* Hf3Ta2C5 (No. 12), neutral Hf vacancy (site 1 of 2), relative to the pure elements, supercell of 30 atoms: DFT (LDA) (remark: doubtful: it includes the strain energy of another functional's geometry) defect formation energy 7.3 eV
* SnSSe (P63mc), neutral Sn-on-Se antisite, 24-atom cell, from the pure elements: r2SCAN+D3(BJ) (remark: doubtful: a label or description may not fit the structure that was computed) defect formation energy 1.7 eV
* CaNb2O6 (No. 12), neutral Ca vacancy, relative to the pure elements, supercell of 36 atoms: DFT-PBEsol defect formation energy 11.4 eV
* Sc2Bi3SbTe9 (No. 1), neutral Te antisite on the Sc site (site 2 of 2), relative to the pure elements, supercell of 30 atoms: HSE06+D3(BJ) (remark: doubtful: it includes the strain energy of another functional's geometry) defect formation energy 4.2 eV
* MgLaRh4 (No. 216), neutral Mg antisite on the La site, relative to the pure elements, supercell of 24 atoms: LAK (remark: doubtful: it includes the strain energy of another functional's geometry) defect formation energy 0.8 eV
* rock-salt LaSb (No. 225), neutral H interstitial defect, 32-atom supercell, Sb-rich conditions: DFT-HSE06 (remark: doubtful: it includes the strain energy of another functional's geometry) defect formation energy 1.0 eV
* Sn2GeSe3 (No. 156), neutral Se vacancy (site 3 of 3), relative to the pure elements, supercell of 24 atoms: PET-OMat-S (machine-learned potential) defect formation energy 1.8 eV
* TaW7 (No. 166), neutral B interstitial defect, 32-atom supercell, W-rich conditions: r2SCAN+SOC (remark: doubtful: it includes the strain energy of another functional's geometry) defect formation energy 2.1 eV